r2SCAN+rVV10 run on NiOBr in Pmmn, #59 finished: bulk modulus B_0 = 51 GPa
GGA-PBEsol run on Mg2Cd3InCu2 in C222 finished: bulk modulus B_0 = 68 GPa